Relaxed structures from a DFT study of CH2CH2OH adsorbed on Ir(111) precovered with 2.9 PF3 per nm²

They can include metastable forms and reference structures, such as a clean host or a free molecule. Learned potentials proposed many of the starting structures, and made any amorphous part.

A slab (C2F9H5Ir96OP3), relaxed in rev-vdW-DF2 with the first 64 atoms held:
116
Lattice="10.9144 0 0 -5.4572 9.4522 0 0 0 27.5" pbc="T T F"
Ir 1.364 0.788 6
Ir 4.093 0.788 6
Ir 6.822 0.788 6
Ir 9.55 0.788 6
Ir 0 3.151 6
Ir 2.729 3.151 6
Ir 5.457 3.151 6
Ir 8.186 3.151 6
Ir -1.364 5.514 6
Ir 1.364 5.514 6
Ir 4.093 5.514 6
Ir 6.822 5.514 6
Ir -2.729 7.877 6
Ir 0 7.877 6
Ir 2.729 7.877 6
Ir 5.457 7.877 6
Ir 0 0 8.228
Ir 2.729 0 8.228
Ir 5.457 0 8.228
Ir 8.186 0 8.228
Ir -1.364 2.363 8.228
Ir 1.364 2.363 8.228
Ir 4.093 2.363 8.228
Ir 6.822 2.363 8.228
Ir -2.729 4.726 8.228
Ir 0 4.726 8.228
Ir 2.729 4.726 8.228
Ir 5.457 4.726 8.228
Ir -4.093 7.089 8.228
Ir -1.364 7.089 8.228
Ir 1.364 7.089 8.228
Ir 4.093 7.089 8.228
Ir 0 1.575 10.456
Ir 2.729 1.575 10.456
Ir 5.457 1.575 10.456
Ir 8.186 1.575 10.456
Ir -1.364 3.938 10.456
Ir 1.364 3.938 10.456
Ir 4.093 3.938 10.456
Ir 6.822 3.938 10.456
Ir -2.729 6.301 10.456
Ir 0 6.301 10.456
Ir 2.729 6.301 10.456
Ir 5.457 6.301 10.456
Ir -4.093 8.665 10.456
Ir -1.364 8.665 10.456
Ir 1.364 8.665 10.456
Ir 4.093 8.665 10.456
Ir 1.364 0.788 12.684
Ir 4.093 0.788 12.684
Ir 6.822 0.788 12.684
Ir 9.55 0.788 12.684
Ir 0 3.151 12.684
Ir 2.729 3.151 12.684
Ir 5.457 3.151 12.684
Ir 8.186 3.151 12.684
Ir -1.364 5.514 12.684
Ir 1.364 5.514 12.684
Ir 4.093 5.514 12.684
Ir 6.822 5.514 12.684
Ir -2.729 7.877 12.684
Ir 0 7.877 12.684
Ir 2.729 7.877 12.684
Ir 5.457 7.877 12.684
Ir 0.004 0.006 14.912
Ir -1.352 2.357 14.906
Ir 1.357 2.354 14.911
Ir 4.094 2.362 14.887
Ir 6.828 2.367 14.9
Ir 0.002 4.723 14.89
Ir 2.731 4.738 14.908
Ir 5.463 4.729 14.923
Ir 8.179 4.716 14.907
Ir -1.358 7.102 14.907
Ir 1.372 7.086 14.899
Ir 4.093 7.075 14.938
Ir 6.819 7.088 14.907
Ir -2.717 9.445 14.897
Ir -0.002 9.443 14.902
Ir 2.734 9.447 14.89
Ir 2.749 1.589 17.06
Ir 5.469 1.584 17.056
Ir 8.175 1.566 17.061
Ir -1.357 3.949 17.069
Ir 1.364 3.936 17.062
Ir 4.088 3.903 17.058
Ir -2.7 6.294 17.051
Ir -0.005 6.28 17.058
Ir 5.488 6.303 17.118
Ir -4.077 8.653 17.061
Ir 1.394 8.678 17.062
Ir 4.09 8.675 17.068
Ir 6.824 3.926 17.203
Ir 0.003 1.572 17.303
Ir 2.721 6.292 17.31
Ir -1.348 8.67 17.312
C 6.668 4.022 19.322
O 5.665 6.239 19.338
P -0.01 1.529 19.449
P 2.561 6.221 19.454
P -1.254 8.834 19.451
H 5.731 3.535 19.635
H -3.2 5.89 19.626
H 5.805 7.172 19.607
H 7.507 3.438 19.731
C 6.751 5.413 19.883
F 1.138 6.218 20.136
F 0.325 0.174 20.209
F 3.412 0.532 20.186
F 9.58 1.864 20.239
F 0.132 9.057 20.166
F 0.958 2.461 20.267
F 3.158 5 20.252
F 3.192 7.38 20.322
F -1.757 7.643 20.362
H 6.617 5.423 20.98

A slab (C2F9H5Ir96OP3), relaxed in rev-vdW-DF2 with the first 64 atoms held:
116
Lattice="10.9144 0 0 -5.4572 9.4522 0 0 0 27.5" pbc="T T F"
Ir 1.364 0.788 6
Ir 4.093 0.788 6
Ir 6.822 0.788 6
Ir 9.55 0.788 6
Ir 0 3.151 6
Ir 2.729 3.151 6
Ir 5.457 3.151 6
Ir 8.186 3.151 6
Ir -1.364 5.514 6
Ir 1.364 5.514 6
Ir 4.093 5.514 6
Ir 6.822 5.514 6
Ir -2.729 7.877 6
Ir 0 7.877 6
Ir 2.729 7.877 6
Ir 5.457 7.877 6
Ir 0 0 8.228
Ir 2.729 0 8.228
Ir 5.457 0 8.228
Ir 8.186 0 8.228
Ir -1.364 2.363 8.228
Ir 1.364 2.363 8.228
Ir 4.093 2.363 8.228
Ir 6.822 2.363 8.228
Ir -2.729 4.726 8.228
Ir 0 4.726 8.228
Ir 2.729 4.726 8.228
Ir 5.457 4.726 8.228
Ir -4.093 7.089 8.228
Ir -1.364 7.089 8.228
Ir 1.364 7.089 8.228
Ir 4.093 7.089 8.228
Ir 0 1.575 10.456
Ir 2.729 1.575 10.456
Ir 5.457 1.575 10.456
Ir 8.186 1.575 10.456
Ir -1.364 3.938 10.456
Ir 1.364 3.938 10.456
Ir 4.093 3.938 10.456
Ir 6.822 3.938 10.456
Ir -2.729 6.301 10.456
Ir 0 6.301 10.456
Ir 2.729 6.301 10.456
Ir 5.457 6.301 10.456
Ir -4.093 8.665 10.456
Ir -1.364 8.665 10.456
Ir 1.364 8.665 10.456
Ir 4.093 8.665 10.456
Ir 1.364 0.788 12.684
Ir 4.093 0.788 12.684
Ir 6.822 0.788 12.684
Ir 9.55 0.788 12.684
Ir 0 3.151 12.684
Ir 2.729 3.151 12.684
Ir 5.457 3.151 12.684
Ir 8.186 3.151 12.684
Ir -1.364 5.514 12.684
Ir 1.364 5.514 12.684
Ir 4.093 5.514 12.684
Ir 6.822 5.514 12.684
Ir -2.729 7.877 12.684
Ir 0 7.877 12.684
Ir 2.729 7.877 12.684
Ir 5.457 7.877 12.684
Ir 0.005 0.005 14.902
Ir -1.349 2.369 14.928
Ir 1.356 2.353 14.916
Ir 4.094 2.358 14.889
Ir 6.831 2.369 14.906
Ir -0.001 4.72 14.915
Ir 2.733 4.734 14.907
Ir 5.467 4.721 14.903
Ir 8.187 4.719 14.914
Ir -4.091 7.09 14.887
Ir -1.356 7.101 14.913
Ir 1.376 7.08 14.897
Ir 4.087 7.075 14.911
Ir -2.716 9.448 14.904
Ir -0.001 9.442 14.903
Ir 2.736 9.449 14.887
Ir 8.179 1.542 17.054
Ir 2.753 1.592 17.064
Ir 5.47 1.579 17.058
Ir 1.386 3.934 17.067
Ir 4.114 3.911 17.061
Ir -1.356 3.951 17.116
Ir -2.733 6.314 17.053
Ir 0.007 6.295 17.061
Ir 5.488 6.297 17.066
Ir -4.085 8.631 17.059
Ir 1.395 8.671 17.061
Ir 4.101 8.655 17.062
Ir 6.82 3.926 17.202
Ir 0.015 1.554 17.3
Ir 2.743 6.293 17.31
Ir -1.35 8.668 17.318
C 6.995 3.829 19.322
O -1.495 4.074 19.339
P 0.035 1.376 19.446
P 2.719 6.249 19.454
P -1.246 8.83 19.456
H 7.042 2.772 19.628
H -0.762 4.668 19.603
H -2.828 5.67 19.636
H 6.071 4.26 19.737
C 8.158 4.596 19.885
F 0.737 0.135 20.122
F 3.709 0.684 20.181
F 9.597 1.291 20.248
F 3.674 5.264 20.233
F 1.382 5.862 20.221
F 0.151 8.725 20.183
F 0.736 2.494 20.314
F 3.052 7.549 20.276
F -2.014 7.79 20.367
H 8.233 4.48 20.982

A slab (C2F9H5Ir96OP3), relaxed in rev-vdW-DF2 with the first 64 atoms held:
116
Lattice="10.9144 0 0 -5.4572 9.4522 0 0 0 27.5" pbc="T T F"
Ir 1.364 0.788 6
Ir 4.093 0.788 6
Ir 6.822 0.788 6
Ir 9.55 0.788 6
Ir 0 3.151 6
Ir 2.729 3.151 6
Ir 5.457 3.151 6
Ir 8.186 3.151 6
Ir -1.364 5.514 6
Ir 1.364 5.514 6
Ir 4.093 5.514 6
Ir 6.822 5.514 6
Ir -2.729 7.877 6
Ir 0 7.877 6
Ir 2.729 7.877 6
Ir 5.457 7.877 6
Ir 0 0 8.228
Ir 2.729 0 8.228
Ir 5.457 0 8.228
Ir 8.186 0 8.228
Ir -1.364 2.363 8.228
Ir 1.364 2.363 8.228
Ir 4.093 2.363 8.228
Ir 6.822 2.363 8.228
Ir -2.729 4.726 8.228
Ir 0 4.726 8.228
Ir 2.729 4.726 8.228
Ir 5.457 4.726 8.228
Ir -4.093 7.089 8.228
Ir -1.364 7.089 8.228
Ir 1.364 7.089 8.228
Ir 4.093 7.089 8.228
Ir 0 1.575 10.456
Ir 2.729 1.575 10.456
Ir 5.457 1.575 10.456
Ir 8.186 1.575 10.456
Ir -1.364 3.938 10.456
Ir 1.364 3.938 10.456
Ir 4.093 3.938 10.456
Ir 6.822 3.938 10.456
Ir -2.729 6.301 10.456
Ir 0 6.301 10.456
Ir 2.729 6.301 10.456
Ir 5.457 6.301 10.456
Ir -4.093 8.665 10.456
Ir -1.364 8.665 10.456
Ir 1.364 8.665 10.456
Ir 4.093 8.665 10.456
Ir 1.364 0.788 12.684
Ir 4.093 0.788 12.684
Ir 6.822 0.788 12.684
Ir 9.55 0.788 12.684
Ir 0 3.151 12.684
Ir 2.729 3.151 12.684
Ir 5.457 3.151 12.684
Ir 8.186 3.151 12.684
Ir -1.364 5.514 12.684
Ir 1.364 5.514 12.684
Ir 4.093 5.514 12.684
Ir 6.822 5.514 12.684
Ir -2.729 7.877 12.684
Ir 0 7.877 12.684
Ir 2.729 7.877 12.684
Ir 5.457 7.877 12.684
Ir 2.735 0.004 14.923
Ir -1.357 2.373 14.91
Ir 1.373 2.356 14.902
Ir 4.093 2.353 14.901
Ir 6.828 2.361 14.89
Ir -2.72 4.72 14.9
Ir -0.006 4.717 14.908
Ir 2.732 4.726 14.891
Ir 5.466 4.731 14.901
Ir -1.363 7.086 14.889
Ir 1.37 7.096 14.908
Ir 4.106 7.082 14.906
Ir 6.816 7.082 14.932
Ir -5.443 9.439 14.916
Ir 0.016 9.445 14.895
Ir 2.726 9.442 14.912
Ir -0.001 1.567 17.059
Ir 5.466 1.586 17.061
Ir 8.187 1.579 17.063
Ir 1.389 3.941 17.063
Ir 4.091 3.918 17.051
Ir 6.821 3.912 17.066
Ir -2.701 6.304 17.062
Ir 0.006 6.299 17.063
Ir 2.73 6.273 17.064
Ir -1.346 8.645 17.055
Ir -4.08 8.669 17.111
Ir 4.102 8.675 17.067
Ir 2.733 1.587 17.207
Ir -1.357 3.939 17.317
Ir 5.45 6.284 17.31
Ir 1.372 8.662 17.304
C 2.682 1.537 19.331
O -3.833 8.741 19.337
H -2.933 8.361 19.442
P -1.347 4.008 19.462
P 5.338 6.156 19.455
P 1.353 8.62 19.451
H 0.6 1.009 19.701
H 3.679 1.231 19.684
H 2.505 2.563 19.692
C 1.616 0.639 19.908
F 4.555 4.963 20.127
F -1.316 5.398 20.205
F 1.661 7.275 20.211
F 0.026 8.984 20.234
F 7.784 0.101 20.262
F -0.161 3.337 20.262
F 8.385 3.358 20.273
F 6.662 6.02 20.304
F 4.673 7.321 20.28
H 1.734 0.511 21

A slab (C2F9H5Ir96OP3), relaxed in rev-vdW-DF2 with the first 64 atoms held:
116
Lattice="10.9144 0 0 -5.4572 9.4522 0 0 0 27.5" pbc="T T F"
Ir 1.364 0.788 6
Ir 4.093 0.788 6
Ir 6.822 0.788 6
Ir 9.55 0.788 6
Ir 0 3.151 6
Ir 2.729 3.151 6
Ir 5.457 3.151 6
Ir 8.186 3.151 6
Ir -1.364 5.514 6
Ir 1.364 5.514 6
Ir 4.093 5.514 6
Ir 6.822 5.514 6
Ir -2.729 7.877 6
Ir 0 7.877 6
Ir 2.729 7.877 6
Ir 5.457 7.877 6
Ir 0 0 8.228
Ir 2.729 0 8.228
Ir 5.457 0 8.228
Ir 8.186 0 8.228
Ir -1.364 2.363 8.228
Ir 1.364 2.363 8.228
Ir 4.093 2.363 8.228
Ir 6.822 2.363 8.228
Ir -2.729 4.726 8.228
Ir 0 4.726 8.228
Ir 2.729 4.726 8.228
Ir 5.457 4.726 8.228
Ir -4.093 7.089 8.228
Ir -1.364 7.089 8.228
Ir 1.364 7.089 8.228
Ir 4.093 7.089 8.228
Ir 0 1.575 10.456
Ir 2.729 1.575 10.456
Ir 5.457 1.575 10.456
Ir 8.186 1.575 10.456
Ir -1.364 3.938 10.456
Ir 1.364 3.938 10.456
Ir 4.093 3.938 10.456
Ir 6.822 3.938 10.456
Ir -2.729 6.301 10.456
Ir 0 6.301 10.456
Ir 2.729 6.301 10.456
Ir 5.457 6.301 10.456
Ir -4.093 8.665 10.456
Ir -1.364 8.665 10.456
Ir 1.364 8.665 10.456
Ir 4.093 8.665 10.456
Ir 1.364 0.788 12.684
Ir 4.093 0.788 12.684
Ir 6.822 0.788 12.684
Ir 9.55 0.788 12.684
Ir 0 3.151 12.684
Ir 2.729 3.151 12.684
Ir 5.457 3.151 12.684
Ir 8.186 3.151 12.684
Ir -1.364 5.514 12.684
Ir 1.364 5.514 12.684
Ir 4.093 5.514 12.684
Ir 6.822 5.514 12.684
Ir -2.729 7.877 12.684
Ir 0 7.877 12.684
Ir 2.729 7.877 12.684
Ir 5.457 7.877 12.684
Ir -1.355 2.356 14.879
Ir 1.37 2.371 14.915
Ir 4.096 2.374 14.909
Ir 6.824 2.365 14.905
Ir 0.007 4.727 14.9
Ir 5.46 4.722 14.92
Ir 8.187 4.723 14.9
Ir -4.091 7.088 14.876
Ir -1.357 7.097 14.908
Ir 1.371 7.081 14.88
Ir 4.093 7.093 14.914
Ir -2.716 9.449 14.91
Ir -0.002 9.445 14.906
Ir 2.736 9.444 14.907
Ir 5.453 9.446 14.912
Ir 2.727 4.711 14.954
Ir -1.372 3.923 17.048
Ir -0.006 1.57 17.065
Ir 2.743 1.561 17.063
Ir 5.471 1.561 17.06
Ir 8.198 1.575 17.057
Ir 4.125 3.93 17.135
Ir -2.732 6.293 17.056
Ir 0.016 6.301 17.066
Ir 2.721 6.314 17.074
Ir 5.488 6.308 17.059
Ir -4.072 8.649 17.064
Ir 1.38 8.65 17.064
Ir 6.858 3.925 17.184
Ir 1.356 3.927 17.325
Ir -1.35 8.652 17.309
Ir 4.107 8.658 17.312
C 6.817 3.879 19.306
P 0.982 3.867 19.432
O 4.395 3.943 19.352
P -1.35 8.648 19.456
P 4.11 8.684 19.456
H 6.861 2.83 19.639
H 5.601 5.641 19.62
H 3.627 4.414 19.739
H 7.718 4.392 19.677
C 5.61 4.563 19.879
F -0.369 4.372 20.07
F 3.554 0.443 20.242
F 8.795 0.36 20.237
F 1.086 2.513 20.232
F -2.155 7.535 20.232
F 0.013 8.498 20.235
F 5.476 8.786 20.237
F 3.523 7.447 20.25
F 1.938 4.72 20.403
H 5.556 4.455 20.979

A slab (F9Ir96P3), relaxed in rev-vdW-DF2 with the first 64 atoms held:
108
Lattice="10.9144 0 0 -5.4572 9.4522 0 0 0 27.5" pbc="T T F"
Ir 1.364 0.788 6
Ir 4.093 0.788 6
Ir 6.822 0.788 6
Ir 9.55 0.788 6
Ir 0 3.151 6
Ir 2.729 3.151 6
Ir 5.457 3.151 6
Ir 8.186 3.151 6
Ir -1.364 5.514 6
Ir 1.364 5.514 6
Ir 4.093 5.514 6
Ir 6.822 5.514 6
Ir -2.729 7.877 6
Ir 0 7.877 6
Ir 2.729 7.877 6
Ir 5.457 7.877 6
Ir 0 0 8.228
Ir 2.729 0 8.228
Ir 5.457 0 8.228
Ir 8.186 0 8.228
Ir -1.364 2.363 8.228
Ir 1.364 2.363 8.228
Ir 4.093 2.363 8.228
Ir 6.822 2.363 8.228
Ir -2.729 4.726 8.228
Ir 0 4.726 8.228
Ir 2.729 4.726 8.228
Ir 5.457 4.726 8.228
Ir -4.093 7.089 8.228
Ir -1.364 7.089 8.228
Ir 1.364 7.089 8.228
Ir 4.093 7.089 8.228
Ir 0 1.575 10.456
Ir 2.729 1.575 10.456
Ir 5.457 1.575 10.456
Ir 8.186 1.575 10.456
Ir -1.364 3.938 10.456
Ir 1.364 3.938 10.456
Ir 4.093 3.938 10.456
Ir 6.822 3.938 10.456
Ir -2.729 6.301 10.456
Ir 0 6.301 10.456
Ir 2.729 6.301 10.456
Ir 5.457 6.301 10.456
Ir -4.093 8.665 10.456
Ir -1.364 8.665 10.456
Ir 1.364 8.665 10.456
Ir 4.093 8.665 10.456
Ir 1.364 0.788 12.684
Ir 4.093 0.788 12.684
Ir 6.822 0.788 12.684
Ir 9.55 0.788 12.684
Ir 0 3.151 12.684
Ir 2.729 3.151 12.684
Ir 5.457 3.151 12.684
Ir 8.186 3.151 12.684
Ir -1.364 5.514 12.684
Ir 1.364 5.514 12.684
Ir 4.093 5.514 12.684
Ir 6.822 5.514 12.684
Ir -2.729 7.877 12.684
Ir 0 7.877 12.684
Ir 2.729 7.877 12.684
Ir 5.457 7.877 12.684
Ir -1.364 2.372 14.91
Ir 1.361 2.365 14.887
Ir 4.103 2.362 14.896
Ir 6.832 2.362 14.893
Ir -2.72 4.721 14.908
Ir -0.007 4.72 14.911
Ir 2.731 4.733 14.898
Ir 5.467 4.74 14.912
Ir -1.357 7.08 14.893
Ir 1.371 7.098 14.915
Ir 4.103 7.083 14.909
Ir 6.815 7.075 14.911
Ir -2.724 9.443 14.895
Ir 0.017 9.443 14.908
Ir 2.724 9.443 14.915
Ir 5.452 9.447 14.898
Ir 0.03 1.554 17.068
Ir 2.735 1.57 17.079
Ir 5.455 1.587 17.071
Ir 8.19 1.576 17.066
Ir 1.397 3.924 17.072
Ir 4.092 3.913 17.065
Ir 6.822 3.912 17.07
Ir -2.7 6.312 17.068
Ir 0.006 6.299 17.067
Ir 2.732 6.27 17.07
Ir -4.073 8.676 17.069
Ir -1.377 8.66 17.067
Ir 4.118 8.68 17.068
Ir -1.35 3.931 17.309
Ir 5.466 6.297 17.299
Ir 1.371 8.661 17.296
P -1.333 3.91 19.463
P 5.483 6.312 19.455
P 1.356 8.658 19.453
F 7.749 0.202 20.228
F -0.375 2.919 20.214
F 8.259 3.567 20.238
F 4.796 5.139 20.24
F -0.95 5.221 20.24
F 6.862 6.309 20.212
F 1.744 7.342 20.221
F 4.82 7.514 20.222
F 0.018 8.97 20.215
